First-principles data

| formula | space group | case | theory | remark | result |
|---|---|---|---|---|---|
| ZnInGaO₄ | Cmcm | In_Zn defect, defect formation energy minimized over growth conditions | r2SCAN with HSE06 band edges | further charges may be stable | ΔEf(q = +1) with the Fermi energy at the VBM -2.21 eV; ΔEf(q = 0) with the Fermi energy at the VBM 0.51 eV |
| Hf₃N₄ | C2/m | Ta_Hf defect, 4i site at (0.23, 0, 0.73), under the growth conditions most favorable for the defect | r2SCAN with HSE06 band edges | further charges may be stable | ΔEf(q = +1) with the Fermi energy at the VBM -1.76 eV; ΔEf(q = 0) with the Fermi energy at the VBM 0.12 eV |
| smithsonite (ZnCO3) | R-3c | interstitial Cu, in the growth that favours it most | r2SCAN with HSE06 band edges | - | ΔEf(q = +2) with the Fermi energy at the VBM -1.19 eV; ΔEf(q = +1) with the Fermi energy at the VBM 0.07 eV |
| Ba3ZnNb2O9 | P-3m1 | Nb on Zn's site, in the growth that favours it most | r2SCAN with HSE06 band edges | further charges may be stable | ΔEf(q = +3) with the Fermi energy at the VBM -10.30 eV; ΔEf(q = +2) with the Fermi energy at the VBM -6.49 eV; ΔEf(q = +1) with the Fermi energy at the VBM -2.58 eV; ΔEf(q = 0) with the Fermi energy at the VBM 1.24 eV |
| Li₃NbO₄ | P2/c | C_O defect, 4g position, fractional coordinates 0.27, 0.39, 0.5, growth environment where the defect forms most readily | r2SCAN with HSE06 band edges | further charges may be stable | ΔEf(q = +3) with the Fermi energy at the VBM -4.47 eV; ΔEf(q = +1) with the Fermi energy at the VBM 1.73 eV |
| Sr₄AlNbO₈ | P2₁/c | Nb_Al defect, defect formation energy minimized over growth conditions | r2SCAN with HSE06 band edges | further charges may be stable | ΔEf(q = +2) with the Fermi energy at the VBM -6.67 eV |
| triclinic La₂W₂O₉ | - | V_W defect, 2i site at (0.22, 0.94, 0.27), under the growth conditions most favorable for the defect | r2SCAN with HSE06 band edges | - | ΔEf(q = -6) with the Fermi energy at the VBM 21.33 eV |
| 2H-BaNiO3 | P63/mmc | F on O's site, in the growth that favours it most | r2SCAN with HSE06 band edges | further charges may be stable | ΔEf(q = +1) with the Fermi energy at the VBM -0.88 eV; ΔEf(q = 0) with the Fermi energy at the VBM 0.96 eV |
| zinc-blende InAs | - | Mn_In defect, defect formation energy minimized over growth conditions | r2SCAN+rVV10 with HSE06 band edges | - | ΔEf(q = 0) with the Fermi energy at the VBM 1.05 eV; ΔEf(q = -1) with the Fermi energy at the VBM 1.21 eV |
| TiSn₂O₄ | P4₂/mbc | Al_Ti defect, defect formation energy minimized over growth conditions | r2SCAN with HSE06 band edges | further charges may be stable | ΔEf(q = 0) with the Fermi energy at the VBM 1.21 eV; ΔEf(q = -1) with the Fermi energy at the VBM 1.49 eV |
| orthorhombic-I HfO₂ | Pbca | Al_Hf defect, defect formation energy minimized over growth conditions | r2SCAN with HSE06 band edges | - | ΔEf(q = +3) with the Fermi energy at the VBM 0.53 eV; ΔEf(q = +2) with the Fermi energy at the VBM 1.20 eV; ΔEf(q = +1) with the Fermi energy at the VBM 1.57 eV; ΔEf(q = 0) with the Fermi energy at the VBM 3.14 eV; ΔEf(q = -1) with the Fermi energy at the VBM 4.20 eV |
| BaNb₂O₆ | Pbam | F_O defect, 4g position, fractional coordinates 0.09, 0.35, 0, growth environment where the defect forms most readily | r2SCAN with HSE06 band edges | further charges may be stable | ΔEf(q = +1) with the Fermi energy at the VBM -3.30 eV |
| PoO₂ | Fm3̄m | Ta_Po defect, defect formation energy minimized over growth conditions | r2SCAN with HSE06 band edges | further charges may be stable | ΔEf(q = +1) with the Fermi energy at the VBM -2.04 eV; ΔEf(q = 0) with the Fermi energy at the VBM 0.55 eV |
| Hf₃SiO₈ | I4̄2m | Nb_Hf defect, Wyckoff 4d, x = 0, y = 0.5, z = 0.25, most favourable chemical potentials for this defect | r2SCAN with HSE06 band edges | - | ΔEf(q = +1) with the Fermi energy at the VBM -3.59 eV; ΔEf(q = 0) with the Fermi energy at the VBM 0.46 eV; ΔEf(q = -1) with the Fermi energy at the VBM 5.11 eV; ΔEf(q = -2) with the Fermi energy at the VBM 11.22 eV; ΔEf(q = -3) with the Fermi energy at the VBM 17.11 eV |
| HfSnSi₂O₇ | C2 | Nb_Hf defect, defect formation energy minimized over growth conditions | r2SCAN with HSE06 band edges | - | ΔEf(q = +1) with the Fermi energy at the VBM -1.54 eV; ΔEf(q = 0) with the Fermi energy at the VBM 0.73 eV; ΔEf(q = -1) with the Fermi energy at the VBM 3.68 eV; ΔEf(q = -2) with the Fermi energy at the VBM 6.92 eV; ΔEf(q = -3) with the Fermi energy at the VBM 10.29 eV |
| BaAg₂MgV₂O₈ | P3̄ | Mo_V defect, equilibrated with the crystal's decomposition phases | r2SCAN with HSE06 band edges | - | ΔEf(q = +1) with the Fermi energy at the VBM -1.09 eV; ΔEf(q = 0) with the Fermi energy at the VBM 2.33 eV; ΔEf(q = -1) with the Fermi energy at the VBM 6.10 eV |
| BaAgP₃O₉ | P2₁2₁2₁ | C_O defect, 4a site (0.08, 0.4, 0.77), most favorable growth conditions for the defect | r2SCAN with HSE06 band edges | - | ΔEf(q = -1) with the Fermi energy at the VBM 6.99 eV |
| inverse spinel MgGa₂O₄ | Imma | Ce_Mg defect, defect formation energy minimized over growth conditions | r2SCAN with HSE06 band edges | further charges may be stable | ΔEf(q = +1) with the Fermi energy at the VBM -0.06 eV |
| Li2Pt(IO3)6 | P3 | interstitial O, in equilibrium with the phases into which the crystal would decompose | r2SCAN with HSE06 band edges | - | ΔEf(q = +2) with the Fermi energy at the VBM -0.95 eV; ΔEf(q = +1) with the Fermi energy at the VBM 0.49 eV |
| CaGe₄O₉ | C2 | Sb_Ge defect, 2a site (0, 0.69, 0), most favorable growth conditions for the defect | r2SCAN with HSE06 band edges | - | ΔEf(q = +1) with the Fermi energy at the VBM -3.05 eV; ΔEf(q = -1) with the Fermi energy at the VBM 6.07 eV |
| cubic Sc2O3 | Ia-3 | interstitial Fe, in the growth that favours it most | r2SCAN with HSE06 band edges | further charges may be stable | ΔEf(q = +1) with the Fermi energy at the VBM -0.05 eV |
| BaAlNbO₅ | C2/c | W_Nb defect, defect formation energy minimized over growth conditions | r2SCAN with HSE06 band edges | - | ΔEf(q = +1) with the Fermi energy at the VBM -2.94 eV; ΔEf(q = 0) with the Fermi energy at the VBM 0.81 eV; ΔEf(q = -1) with the Fermi energy at the VBM 4.91 eV |
| pyrite-type SnO₂ | - | Sb_Sn defect, defect formation energy minimized over growth conditions | r2SCAN with HSE06 band edges | further charges may be stable | ΔEf(q = 0) with the Fermi energy at the VBM 0.06 eV |
| Sr₂MgMoO₆ | I4/m | Nb_Mo defect, defect formation energy minimized over growth conditions | r2SCAN with HSE06 band edges | - | ΔEf(q = 0) with the Fermi energy at the VBM 1.29 eV; ΔEf(q = -1) with the Fermi energy at the VBM 2.23 eV |
| La₂Zr₂O₇ | C2/m | Nb_Zr defect, defect formation energy minimized over growth conditions | r2SCAN with HSE06 band edges | - | ΔEf(q = +1) with the Fermi energy at the VBM -3.84 eV; ΔEf(q = 0) with the Fermi energy at the VBM 0.89 eV; ΔEf(q = -1) with the Fermi energy at the VBM 6.22 eV |
| ilmenite-type LiNbO₃ | - | Cl_O defect, defect formation energy minimized over growth conditions | r2SCAN with HSE06 band edges | - | ΔEf(q = +1) with the Fermi energy at the VBM -2.33 eV; ΔEf(q = 0) with the Fermi energy at the VBM 1.80 eV; ΔEf(q = -1) with the Fermi energy at the VBM 6.56 eV |
| HfZr3O8 | P1 | Al on Hf's site, in the growth that favours it most | r2SCAN with HSE06 band edges | - | ΔEf(q = +1) with the Fermi energy at the VBM 1.33 eV; ΔEf(q = 0) with the Fermi energy at the VBM 2.64 eV; ΔEf(q = -1) with the Fermi energy at the VBM 3.75 eV |
| TiAs₂O₇ | C2/c | Asᵢ defect, defect formation energy minimized over growth conditions | r2SCAN with HSE06 band edges | further charges may be stable | ΔEf(q = +1) with the Fermi energy at the VBM 0.41 eV |
| ZnSe₂O₅ | Pbcn | C_O defect, Wyckoff position 4c at (0, 0.43, 0.25), chemical potentials set by the host's decomposition phases | r2SCAN with HSE06 band edges | further charges may be stable | ΔEf(q = +3) with the Fermi energy at the VBM 1.56 eV |
| Ba2CaWO6 | I4/m | La on Ca's site, in the growth that favours it most | r2SCAN with HSE06 band edges | further charges may be stable | ΔEf(q = 0) with the Fermi energy at the VBM 0.63 eV |
| Bi₂OS₂ | P4/nmm | Cr_Bi defect, growth environment most conducive to this defect, lattice site 2c (0.25, 0.25, 0.09) | r2SCAN+rVV10 with HSE06 band edges | - | ΔEf(q = +4) with the Fermi energy at the VBM -0.22 eV |
| Sc₂WO₆ | P4₂/mnm | Sc_W defect, defect formation energy minimized over growth conditions | r2SCAN with HSE06 band edges | further charges may be stable | ΔEf(q = -2) with the Fermi energy at the VBM 7.31 eV; ΔEf(q = -3) with the Fermi energy at the VBM 8.24 eV |